{"formula": "Ta4N3 (tantalum nitride)", "sg": "No. 139", "case": "interstitial Mn diffusion, vacancy-ordered B1 superstructure", "xc": "RPBE on r²SCAN geometries", "remark": "not checked against measurements; a lower path may be missing", "migration barrier in all three dimensions [eV]": 2.22, "formation energy of the highest transition state for Mn migration, referenced to bulk Mn [eV]": 6.82}
{"formula": "NbC (niobium carbide)", "sg": "No. 225", "case": "vacancy-mediated migration of Ga, Nb-site substitutional–vacancy pair, vacancy also on the Nb site", "xc": "optB86b-vdW on r²SCAN geometries", "remark": "not checked against measurements; activation energies built on it missed their lab check", "migration barrier in all three dimensions [eV]": 4.39, "highest saddle-point energy for solute jumps, relative to the most stable solute–vacancy pair [eV]": 0.82}
{"formula": "diffusion of the pair of substitutional Nb and a vacancy on Ni sites along the Σ5 (310)[001] symmetric tilt grain boundary in CsCl-type NiAl", "xc": "DFT-PBEsol", "remark": "not checked against measurements; a lower path may exist", "[001] migration barrier [eV]": 2.17, "[1-30] migration barrier [eV]": 4.64, "minimum migration barrier over directions, relative to the bulk value [eV]": -0.44, "migration barrier in the easiest direction minus the bulk's, plus the segregation energy [eV]": -2.65}
{"formula": "TiSi", "sg": "Pnma", "case": "Be migration by the interstitial mechanism, axes b < c < a", "xc": "optB86b-vdW on r²SCAN geometries", "remark": "not checked against measurements", "migration barrier Em (∥ [010]) [eV]": 2.10, "migration barrier in all three dimensions [eV]": 2.52, "formation energy of the highest transition state for Be migration, referenced to bulk Be [eV]": 4.01}